Computed values

compound, space group, method, remark, result
cubic CaSiO₃ perovskite, -, DFT-r2SCAN, -, shear modulus (VRH average) 170.8 GPa; E_VRH 415.4 GPa; elastic modulus C11 391.1 GPa; elastic modulus C12 169.9 GPa; elastic modulus C44 228.6 GPa; VRH Poisson's ratio 0.216
Pt2Au3Ag2, C2/m, EAM (force field), -, "shear modulus (VRH average) 34.96 GPa; E_VRH 97.83 GPa; VRH Poisson's ratio 0.399; speed of sound (longitudinal, polycrystalline) 3.443 km s⁻¹; shear sound speed (polycrystalline) 1.410 km s⁻¹; elastic-constant Debye temperature T_D 188.0 K"
TiPt₇, I4/mmm, MEAM (force field), -, "shear modulus (VRH average) 73.25 GPa; E_VRH 201.6 GPa; VRH Poisson's ratio 0.376; speed of sound (longitudinal, polycrystalline) 4.365 km s⁻¹; shear sound speed (polycrystalline) 1.946 km s⁻¹; elastic-constant Debye temperature T_D 264.1 K"
W₇Mo₅, C2/m, PET-OMat-S (machine-learned potential), -, "shear modulus (VRH average) 132.6 GPa; E_VRH 342.8 GPa; VRH Poisson's ratio 0.292; speed of sound (longitudinal, polycrystalline) 5.440 km s⁻¹; shear sound speed (polycrystalline) 2.947 km s⁻¹; elastic-constant Debye temperature T_D 388.5 K"
BaAs, P6̄2m, PET-OMat-S (machine-learned potential), -, shear modulus (VRH average) 15.57 GPa; E_VRH 39.98 GPa; elastic modulus C11 50.26 GPa; elastic modulus C12 24.34 GPa; elastic modulus C13 19.51 GPa; elastic modulus C33 50.58 GPa
Zr₃Pt, Pm3̄n, PET-OMAD-S (machine-learned potential), -, shear modulus (VRH average) 47.83 GPa; E_VRH 127.7 GPa; elastic modulus C11 218.0 GPa; elastic modulus C12 84.91 GPa; elastic modulus C44 38.26 GPa; maximum phonon frequency at Γ (simulation cell) 235.0 1/cm
Ta₂NbWC₄, R3m, PET-OMAD-S (machine-learned potential), -, shear modulus (VRH average) 148.2 GPa; E_VRH 383.5 GPa; elastic modulus C11 496.9 GPa; elastic modulus C12 200.2 GPa; elastic modulus C13 236.0 GPa; elastic modulus C33 455.5 GPa
Fe₄Ge, I4/m, SevenNet-l3i5 (machine-learned potential), doubtful: it relaxed to a cell whose proportions differ from the given one's by over 8%, shear modulus (VRH average) 40.98 GPa; E_VRH 111.5 GPa; elastic modulus C11 179.6 GPa; elastic modulus C12 83.43 GPa; elastic modulus C13 132.2 GPa; elastic modulus C33 159.2 GPa
CaMgGa2, Fm-3m, DFT-PBEsol, -, shear modulus (VRH average) 25.89 GPa; E_VRH 65.37 GPa; elastic modulus C11 72.77 GPa; elastic modulus C12 32.50 GPa; elastic modulus C44 30.62 GPa; VRH Poisson's ratio 0.263
Sc₃ZnS, Cmcm, PET-MAD-S 1.6 (machine-learned potential), -, "shear modulus (VRH average) 37.29 GPa; E_VRH 95.10 GPa; VRH Poisson's ratio 0.275; speed of sound (longitudinal, polycrystalline) 5.629 km s⁻¹; shear sound speed (polycrystalline) 3.135 km s⁻¹; elastic-constant Debye temperature T_D 380.8 K"
Ba₃Ag₅, Cmcm, MACE-MPA-0 (machine-learned potential), -, "shear modulus (VRH average) 12.55 GPa; E_VRH 31.46 GPa; VRH Poisson's ratio 0.253; speed of sound (longitudinal, polycrystalline) 2.508 km s⁻¹; shear sound speed (polycrystalline) 1.442 km s⁻¹; elastic-constant Debye temperature T_D 149.1 K"
Nb6Ta5Ti, Immm, MACE-MPA-0 (machine-learned potential), -, "shear modulus (VRH average) 17.83 GPa; E_VRH 51.59 GPa; maximum phonon frequency at Γ (simulation cell) 188.6 1/cm; VRH Poisson's ratio 0.446; speed of sound (longitudinal, polycrystalline) 3.998 km s⁻¹; shear sound speed (polycrystalline) 1.245 km s⁻¹"
GaAl₂P₃, Cc, GFN1-xTB (tight binding), -, "shear modulus (VRH average) 36.99 GPa; E_VRH 93.55 GPa; VRH Poisson's ratio 0.264; estimated Vickers hardness (empirical correlation) 5.586 GPa; speed of sound (longitudinal, polycrystalline) 6.474 km s⁻¹; shear sound speed (polycrystalline) 3.664 km s⁻¹"
Sc₃Ga₄Ge₂, P6̄2m, PET-MAD-S 1.6 (machine-learned potential), -, shear modulus (VRH average) 32.84 GPa; E_VRH 86.63 GPa; elastic modulus C11 130.2 GPa; elastic modulus C12 69.70 GPa; elastic modulus C13 44.14 GPa; elastic modulus C33 141.6 GPa
Cu₂Ni₃Ge₂, R3̄m, MACE-MPA-0 (machine-learned potential), -, shear modulus (VRH average) 41.28 GPa; E_VRH 112.7 GPa; elastic modulus C11 251.2 GPa; elastic modulus C12 152.1 GPa; elastic modulus C13 72.43 GPa; elastic modulus C33 195.2 GPa
Pd₂Si, P6̄2m, MACE-MPA-0 (machine-learned potential), -, shear modulus (VRH average) 49.48 GPa; E_VRH 135.6 GPa; elastic modulus C11 231.9 GPa; elastic modulus C12 152.3 GPa; elastic modulus C13 153.7 GPa; elastic modulus C33 188.2 GPa
Cu4CrFeSn2S8, I-4m2, MACE-MPA-0 (machine-learned potential), -, "shear modulus (VRH average) 15.64 GPa; E_VRH 43.28 GPa; maximum phonon frequency at Γ (simulation cell) 293.1 1/cm; mixing energy relative to Cu₂FeSnS₄ and Cu₂CrSnS₄ in the P4̄2m structure 4.880 meV/atom; VRH Poisson's ratio 0.384; speed of sound (longitudinal, polycrystalline) 4.364 km s⁻¹"
La3YCu4S4Te4, P1, PET-MAD-S 1.6+D3(BJ) (machine-learned potential), -, "shear modulus (VRH average) 31.99 GPa; E_VRH 83.06 GPa; maximum phonon frequency at Γ (simulation cell) 292.4 1/cm; mixing energy relative to YCuSTe and LaCuSTe in the P21/c structure 3.475 meV/atom; VRH Poisson's ratio 0.298; speed of sound (longitudinal, polycrystalline) 4.177 km s⁻¹"
Ba₂ZnIn, I4/mmm, MACE-MPA-0 (machine-learned potential), -, shear modulus (VRH average) 16.83 GPa; E_VRH 41.50 GPa; elastic modulus C11 42.39 GPa; elastic modulus C12 17.65 GPa; elastic modulus C44 20.68 GPa; VRH Poisson's ratio 0.233
RbK₅As₂, P3m1, DFT-PBEsol, -, shear modulus (VRH average) 6.48 GPa; E_VRH 16.81 GPa; elastic modulus C11 24.02 GPa; elastic modulus C12 12.82 GPa; elastic modulus C13 5.14 GPa; elastic modulus C33 30.27 GPa
CdZn₃Se₂Te₂, P3m1, Stillinger-Weber (force field), -, shear modulus (VRH average) 28.13 GPa; E_VRH 73.85 GPa; elastic modulus C11 105.1 GPa; elastic modulus C12 50.31 GPa; elastic modulus C13 42.80 GPa; elastic modulus C33 108.7 GPa
NbRhNi₂, Pmmn, SevenNet-l3i5 (machine-learned potential), -, "shear modulus (VRH average) 51.77 GPa; E_VRH 143.8 GPa; VRH Poisson's ratio 0.389; speed of sound (longitudinal, polycrystalline) 5.428 km s⁻¹; shear sound speed (polycrystalline) 2.318 km s⁻¹; elastic-constant Debye temperature T_D 327.6 K"
Y8CoAu2, C2/m, PET-OMat-S (machine-learned potential), -, "shear modulus (VRH average) 19.74 GPa; E_VRH 52.76 GPa; maximum phonon frequency at Γ (simulation cell) 172.3 1/cm; VRH Poisson's ratio 0.336; speed of sound (longitudinal, polycrystalline) 3.471 km s⁻¹; shear sound speed (polycrystalline) 1.725 km s⁻¹"
LaYNi₂O₅, Pm, DFT-HSE06, -, "shear modulus (VRH average) 60.23 GPa; E_VRH 159.4 GPa; mixing energy relative to La₂Ni₂O₅ and Y₂Ni₂O₅ in the P42/m structure 12.50 meV/atom; VRH Poisson's ratio 0.324; speed of sound (longitudinal, polycrystalline) 6.005 km s⁻¹; shear sound speed (polycrystalline) 3.066 km s⁻¹"